DFT results

We ran r2SCAN+rVV10 on a single Ir adatom at an Ni-substituted B-type step of Ir(111), with every second edge atom replaced by Ni (remark: this method missed its lab check on barriers; the adatom is metastable, as it's lower once it enters or rearranges the surface; the slab's magnetism may be an artefact; the added element's arrangement is assumed) and found that its E_a for step descent by exchange (initial state at the upper step edge) is 0.507 eV and its Ehrlich-Schwoebel (ES) barrier, exchange mechanism, as descent saddle minus terrace saddle is -0.087 eV.